DFT results

Si with 5×10¹⁶ cm⁻³ Bi at −0.08% strain | VASP (r2SCAN) (remark: the next with an even envelope) | splitting to the next level: 23.5 meV
tetragonal Ga3Zr (space group I4/mmm) | r2SCAN | density: 7.25 g/cm³ | energy above competing phases: 12 meV/atom | cohesive energy: 4.06 eV/atom | states at Fermi level: 0.26 per eV per atom